Calculated properties

Ta3Ni (Pm-3n) | DFT (LDA) | atomic volume 15.7 Å^3/atom